Calculated properties

## Y2GeI2 (R-3m), temperature: 600, doping: 20
r2SCAN results
electron power factor ratio, most favorable axis to randomly oriented grains: 1.50

## Ti2CO2 (R-3m), temperature: 600, doping: 20
r2SCAN results
electron power factor ratio, most favorable axis to randomly oriented grains: 1.49